Simulation summary

ThSe2(100)/hexagonal MoTe2(0001) heterojunction by r2SCAN+rVV10 with HSE06 band edges => VBO (ThSe2 − MoTe2) -0.815 eV, CBO (ThSe2 − MoTe2) -0.973 eV